formula & space group & case & theory & remark & result \\
\hline
the aqueous cleavage of the Ge-H bond of GeH(SiH3)2-H (a cluster model of SiGe) by HF & - & 3 further explicit waters, etchant at 1 mol/L, direct path with no adduct & PBE0-D3(BJ)/SMD//B3LYP-D4 & this method missed its lab check & Gibbs free energy of association of the separated reactants into the reactant complex at 25 °C 27.8 kJ mol⁻¹; free energy barrier measured from the isolated reactants at 25 °C for forming Ge–F and breaking Ge–H with 4 H transfers 143.6 kJ mol⁻¹; ΔG of the product complex vs. separated reactants (25 °C) 35.2 kJ mol⁻¹ \\
alpha-quartz SiO2 & P3221 & B on Si's site, net spin 1 μB at charge 0 and 0 μB at charge -1 & DFT-HSE06 & such energies were too low in their lab check & E$_{em}$ for electron capture at q = 0 (vertical, if radiative) 3.32 eV; vertical defect-to-conduction-band transition energy, initial charge -1 6.97 eV; vertical emission energy for recombination of a valence band hole with the defect in charge state -1 0.85 eV; E$_{abs}$ for hole photoemission to the valence band from q = 0 (vertical) 4.50 eV \\
isolated neutral Si–Mn atom pair & - & lowest electronic state found, relative to the separate atoms & scalar-relativistic r2SCAN & not checked against measurements & energy relative to the separated atoms at R = 1 Å 60.01 eV; energy relative to the separated atoms at R = 1.1 Å 37.18 eV; energy relative to the separated atoms at R = 1.2 Å 23.66 eV; energy relative to the separated atoms at R = 1.3 Å 14.91 eV; energy relative to the separated atoms at R = 1.4 Å 9.093 eV; energy relative to the separated atoms at R = 1.5 Å 5.125 eV \\
NO on Te's site in free-standing monolayer 2H-MoTe2 & - & - & DFT-HSE06 & such values missed their lab check & (0/1+) charge transition level above the VBM 0.12 eV; (0/1+) charge transition level below the CBM 1.45 eV; (+1/0) charge transition level relative to the vacuum level -5.10 eV; (1-/0) charge transition level above the VBM 0.95 eV; (1-/0) charge transition level below the CBM 0.62 eV; (0/-1) charge transition level relative to the vacuum level -4.27 eV \\
an interstitial N2 molecule in amorphous In-Ga-Zn oxide (In:Ga:Zn = 1:3:2) & - & mean over sites beside voids, Fermi level at the conduction band minimum, against N2 gas & DFT-HSE06 & a learned potential made the glass; not checked against measurements; without dispersion & E$_{f}$ (q = 0) 1.31 eV \\
sulfur at a Σ = 27 (115)[1-10] symmetrical tilt boundary in an fcc copper bicrystal & - & one solute atom per 1.00 nm² & DFT-r2SCAN & not checked against measurements; the fracture surfaces are metastable & free-surface segregation energy, ΔE$_{seg}$^FS, relative to substitutional solute in bulk Cu, for the lowest-energy site on either fracture surface (negative = segregation favored) -2.80 eV \\
gaseous MeSO3H & - & name: methanesulfonic acid & PBE0-D3(BJ)//ωB97X-D3(BJ) & - & vertical ionization potential 11.52 eV; adiabatic ionization potential 10.66 eV \\
dissociation of HfCl(NH$_{2}$)$_{2}$ into Hf(NH$_{2}$)$_{2}$ and Cl in the gas phase & - & - & r2SCAN-D4//ωB97X-D3(BJ) & not checked against measurements; the spin-orbit correction may lower a closed shell slightly too much & dissociation energy at 0 K 5.71 eV \\
germanium (space group Fd-3m) with a substitutional antimony concentration of 1.4×10²¹ atoms/cm³ (3.12 at.%) & - & periodic array of neutral dopants, at the undoped r2SCAN lattice, no spin-orbit coupling, conduction band edge taken at L & LAK on r2SCAN geometries & not checked against measurements; the sampled k-points may miss some valleys & Fermi level relative to the conduction band minimum 0.466 eV \\
amorphous In-Ga-Zn oxide (In:Ga:Zn = 2:2:1) & - & Ga atom (bonded to 4 O; 3.91 Å from the defect) at interstitial H (charge -1; as a hydroxyl; nearest metals Zn at 2.3 Å, Ga at 2.4 Å, Ga at 2.4 Å, In at 2.8 Å and In at 2.9 Å) & DFT-r2SCAN & such values missed their lab check; a learned potential made the glass; it may ionize in a larger cell; metals trap two of the electrons, and in HSE06 such forms are almost never as stable as charge +1; the sign means little, as η is near 1 & ⁷¹Ga quadrupolar coupling constant C_Q -8.0 MHz; electric-field-gradient (EFG) asymmetry η 0.94 \\
Al,Ge-codoped polar orthorhombic (Pca2_1) Hf$_{0.5}$Zr$_{0.5}$O$_{2}$ with Al on 6.25% and Ge on 3.12% of the cation sites and compensating vacancies on 1.56% of the O sites & - & stress-free, one quasi-random Zr15Hf14Al2GeO63 cell, uniform polarization reversal through the tetragonal structure & r2SCAN+rVV10 & the tetragonal structure is distorted & V$_{TS}$ per cation 33.30 Å³; theoretical band gap (at the transition state) 3.91 eV \\
MoO(OH)Cl$_{2}$(ads) on Mo(111) & - & - & RPBE//rev-vdW-DF2 & the same calculation in rev-vdW-DF2 missed its lab check; some starts fell apart, so it may be short-lived & formation energy relative to Mo(s), HCl(g), H$_{2}$O(g) and H$_{2}$(g) -4.93 eV \\